Calculated properties

AgNb$_{3}$O$_{8}$ in Cm, arsenic substitutional on oxygen (site 7 of 8), site fraction 1/24; DD-r2SCANH; calculated maximum gap around the Fermi energy: 1.196 eV; calculated energy separation between the highest filled and lowest empty states: 0.878 eV; net μ$_{spin}$ per cell: 1 Bohr magnetons; maximum local spin moment: 0.174 Bohr magnetons
YLu$_{2}$ScO$_{6}$ in R3, phosphorus substitutional on oxygen (site 1 of 2), site fraction 1/24; DD-RSH-CAM (remark: doubtful); calculated maximum gap around the Fermi energy: 2.588 eV
SrAlNbO$_{5}$ in C2/c, zinc substitutional on aluminum, site fraction 1/4; RS-DDH; calculated maximum gap around the Fermi energy: 3.688 eV; calculated energy separation between the highest filled and lowest empty states: 1.058 eV; net μ$_{spin}$ per cell: 1 Bohr magnetons; maximum local spin moment: 0.334 Bohr magnetons
Ga$_{6}$Al$_{2}$P$_{2}$SiSb$_{5}$ in P1, near configuration; hybrid DFT (HSE06); calculated maximum gap around the Fermi energy: 0.508 eV; calculated energy separation between the highest filled and lowest empty states: 0.000 eV
HgZn$_{4}$Te$_{5}$ in I$\bar{4}$m2, neutral zinc vacancy (site 1 of 2), periodic cell with 30 atoms; PBEsol+D3(BJ) (remark: doubtful: the moment doesn't fit the electron count, so bands are partly filled on this k-mesh); calculated maximum gap around the Fermi energy: 0.681 eV; calculated energy separation between the highest filled and lowest empty states: 0.000 eV
Pt$_{2}$S$_{3}$Se, tellurium substitutional on sulfur (site 1 of 3) in a sheet, 8.33% Te substitution; HLE17; calculated maximum gap around the Fermi energy: 1.605 eV; calculated energy separation between the highest filled and lowest empty states: 1.605 eV
MgHgSi2As4 in I-4, Te substituting for As, 1 in 20; hybrid DFT (HSE06); calculated maximum gap around the Fermi energy: 1.341 eV; calculated energy separation between the highest filled and lowest empty states: 0.000 eV
K$_{2}$H$_{6}$CoP$_{2}$O$_{8}$ in C2/m, neutral hydrogen vacancy (next to 1 O), periodic cell with 38 atoms; DFT (r2SCAN); calculated maximum gap around the Fermi energy: 1.240 eV; calculated energy separation between the highest filled and lowest empty states: 0.114 eV